Formula & System & Theory & Remark & in-plane IR intensity per cell (x + y) [km/mol] \\
\hline
OH-terminated amorphous SiO2 (4.1 OH nm⁻²) & band of the rock of CH3 bonded to N (mixed with the rock of CH3 bonded to C; the higher in wavenumber of 2 such; 2 modes per cell) at the reacting site before the step (O)2Hf(NEtMe)2* + H2O → (O)2Hf(NEtMe)(OH)* + HNEtMe (earlier: Hf(NEtMe)4 binds at O-H and loses NEtMe as HNEtMe, then the grafted group loses NEtMe as HNEtMe to another O-H), 1.5 nm² per periodic cell & PBEsol & not checked against measurements; one small patch, and a learned potential made the glass; rough, from few k-points & 67 \\